compound & space group & method & ΔE$_f$ [eV/atom] \\
\hline
Cs$_3$K$_3$Br$_2$ClI$_3$ & No. 8 & PET-OMAD-S (machine-learned potential) & -1.75 \\